Simulation summary

| Compound | Symmetry | System | experimental value | Method | Result |
|---|---|---|---|---|---|
| LiScIrSb | F-43m, no. 216 | Na substitutional on Li, doped with 25% sodium | - | HSE | calculated largest gap near EF 1.248 eV; calculated energy gap between occupied and unoccupied states 1.248 eV |
| Ba2Se3 | Cmc21, no. 36 | neutral vacancy on the Ba sublattice, supercell of 30 atoms | - | GGA-PBEsol | calculated largest gap near EF 0.903 eV; calculated energy gap between occupied and unoccupied states 0.903 eV |
| ferroelectric LiNbO3 | R3c | neutral Nb vacancy, 40-atom cell | undoped LiNbO3 (R3c): band gap 4.0 eV (approximate value) | HSE | calculated largest gap near EF 1.392 eV; calculated energy gap between occupied and unoccupied states 0.049 eV; net spin magnetic moment per cell 5 μ_B; maximum local spin moment 0.955 μ_B |
| HfSn4S3Se7 | P3m1, no. 156 | neutral vacancy on the Se sublattice (site 7 of 7), supercell of 45 atoms | - | PBE0 | calculated largest gap near EF 1.567 eV; calculated energy gap between occupied and unoccupied states 1.567 eV |